Calculated properties

When Ag3Pt4W in I4/mmm is calculated with PET-OMat-S (machine-learned potential) (remark: without LO-TO splitting), the maximum zone-center phonon frequency (no LO-TO splitting) is 203 cm^-1.
We ran PET-OMat-S (machine-learned potential) on Ti2NbCu3 in Amm2 (remark: without LO-TO splitting) and found that its maximum zone-center phonon frequency (no LO-TO splitting) is 250 cm^-1.
We ran DFT-PBEsol on ordered Zr0.2Ti0.8N in I4/mmm (remark: without LO-TO splitting) and found that its maximum zone-center phonon frequency (no LO-TO splitting) is 652 cm^-1.
We ran SG4 on Cd3SbI3 in Pm (remark: without LO-TO splitting) and found that its maximum zone-center phonon frequency (no LO-TO splitting) is 199 cm^-1.
When Al5InSbAs5 in Pmm2 is calculated with SevenNet-l3i5+D3(BJ) (machine-learned potential) (remark: without LO-TO splitting), the maximum zone-center phonon frequency (no LO-TO splitting) is 363 cm^-1.
We ran SevenNet-0 (machine-learned potential) on PuS in Pm-3m (remark: without LO-TO splitting) and found that its maximum zone-center phonon frequency (no LO-TO splitting) is 155 cm^-1.
We ran PET-OMat-S (machine-learned potential) on Ta3TiMn8In4 in Pm-3m (remark: without LO-TO splitting) and found that its maximum zone-center phonon frequency (no LO-TO splitting) is 260 cm^-1.
When Al2TaC2 in Immm is calculated with DFT-PBEsol (remark: without LO-TO splitting), the maximum zone-center phonon frequency (no LO-TO splitting) is 685 cm^-1.
When TiW3Ta2C6 in P4mm is calculated with PET-OMat-S (machine-learned potential) (remark: without LO-TO splitting), the maximum zone-center phonon frequency (no LO-TO splitting) is 695 cm^-1.
We ran MACE-MPA-0 (machine-learned potential) on Al2Zn3Se6 in R3 (remark: without LO-TO splitting) and found that its maximum zone-center phonon frequency (no LO-TO splitting) is 341 cm^-1.
When Sb4N6O in Pnnm is calculated with r2SCAN+D4 (remark: without LO-TO splitting), the maximum zone-center phonon frequency (no LO-TO splitting) is 953 cm^-1.
We ran rigid-ion Morse (force field) on SnLi2O3 in Cmc2_1 (remark: doubtful: it relaxed to a cell whose proportions differ from the given one's by over 8%; without LO-TO splitting) and found that its maximum zone-center phonon frequency (no LO-TO splitting) is 770 cm^-1.
We ran PET-OMAD-S (machine-learned potential) on In2Se3S2 in Cm (remark: without LO-TO splitting) and found that its maximum zone-center phonon frequency (no LO-TO splitting) is 311 cm^-1.
When C6H4ClNO2 in P1 (at p = 2 GPa) is calculated with HSE06+D3(BJ) (remark: without LO-TO splitting), the maximum zone-center phonon frequency (no LO-TO splitting) is 3264 cm^-1.
We ran SevenNet-0 (machine-learned potential) on Ba2SrY3Ag3Ga3 in Imm2 (remark: without LO-TO splitting) and found that its maximum zone-center phonon frequency (no LO-TO splitting) is 131 cm^-1.
We ran CHGNet 0.3.0 (machine-learned potential) on AuPtCa2 in Amm2 (uniaxially strained by +1.2% along [100]) (remark: without LO-TO splitting) and found that its maximum zone-center phonon frequency (no LO-TO splitting) is 158 cm^-1.
When V10SrO15 in Cmce (uniaxially strained by +3% along [010]) is calculated with GAM (remark: doubtful; without LO-TO splitting), the maximum zone-center phonon frequency (no LO-TO splitting) is 495 cm^-1.
When CuNaPb2S2F2 in P-4m2 is calculated with SevenNet-0 (machine-learned potential) (remark: without LO-TO splitting), the maximum zone-center phonon frequency (no LO-TO splitting) is 306 cm^-1.
We ran PET-OMat-S (machine-learned potential) on Ti7MnB8 in Cm (remark: without LO-TO splitting) and found that its maximum zone-center phonon frequency (no LO-TO splitting) is 806 cm^-1.
We ran EAM (force field) on Cu2Au3 in R-3m (remark: without LO-TO splitting) and found that its maximum zone-center phonon frequency (no LO-TO splitting) is 218 cm^-1.
We ran PET-OMat-S (machine-learned potential) on BiAgCa in P4/nmm (remark: without LO-TO splitting) and found that its maximum zone-center phonon frequency (no LO-TO splitting) is 152 cm^-1.
When ordered VPdGe0.5Si0.5 in Pmc2_1 is calculated with PET-OMat-S (machine-learned potential) (remark: without LO-TO splitting), the maximum zone-center phonon frequency (no LO-TO splitting) is 396 cm^-1.
We ran PET-OMat-S (machine-learned potential) on In2Ga2PSb3 in P-4m2 (remark: without LO-TO splitting) and found that its maximum zone-center phonon frequency (no LO-TO splitting) is 276 cm^-1.
We ran SevenNet-l3i5 (machine-learned potential) on GaAuSr in Pnma (remark: without LO-TO splitting) and found that its maximum zone-center phonon frequency (no LO-TO splitting) is 121 cm^-1.